{"formula": "polar o-Hf0.5Zr0.5O2 with 6.25% of the cations replaced by Lu and 1.56% of the O sites left vacant as compensation", "case": "polar-phase (001) in-plane lattice, ε_∥ = -2%, this phase in its lowest-energy epitaxial orientation, single quasirandom Hf15Zr15Lu2O63 supercell", "xc": "DFT-LDA", "remark": "not checked against measurements", "calculated bandgap energy (counting any defect levels) [eV]": 3.38}
{"formula": "reaction of Mo(C6H6)2(g) with 2 SiH4(g) to give MoSi2(s), C6H6(g), 3 C2H2(g) and 4 H2(g)", "xc": "RPBE//rev-vdW-DF2", "remark": "this method missed its lab check, putting depositions too far uphill", "electronic energy of reaction [eV]": 3.38, "reaction free energy at 200 °C with each gas at 1 bar [eV]": -0.39, "reaction free energy at 300 °C with each gas at 1 bar [eV]": -1.10, "reaction free energy at 400 °C with each gas at 1 bar [eV]": -1.82}